DFT results

compound & symmetry & case & method & result \\
\hline
Si4CGe3 & Pmm2, orthorhombic & P_{Si} defect (site 8 of 8), 6.25% P doping & MVS & N(E) within ~0.4 eV of EF 0.107 states/eV per atom \\
MnGeTe3 & R-3 & sheet, 1 layer & rVV10 & energy of cleavage 0.44 J/m^2 \\
TiPtO4 & I41md & N substituting for O (next to 2 Pt and 1 Ti), 1 in 24 & r²SCANh & theoretical largest energy gap near the Fermi level 1.966 eV; theoretical energy gap between occupied and unoccupied states 1.966 eV; total spin magnetic moment of the cell 1 μ_B; max. atomic spin moment ms 0.678 μ_B \\
PtNi2Cu4 & R3m, rhombohedral & - & vdW-DF2 & N(E) within ~0.4 eV of EF 0.769 states/eV per atom; max. atomic spin moment ms 0.002 μ_B \\